Simulation summary

CoSi film grown by thermal ALD from sequential CoCl₂ and SiH₂I₂ exposures, in that order, on Co/Si-terminated CoSi(100), doses: 10 Pa for 2 s then 100 Pa for 10 s, with 5 s purges by a mean-field microkinetic model on r2SCAN+rVV10//rev-vdW-DF2 (worse than guessing on published processes) (remark: this model missed its lab check; growth from the precursor alone may be false; some by-products' volatility is assumed; the slab's lower magnetic state isn't used; no growth of CoSi; that may be false, as this functional puts deposition too far uphill) -> net per-cycle Co growth at 100 °C 0.00 atoms/nm², net per-cycle Si growth at 100 °C 0.00 atoms/nm²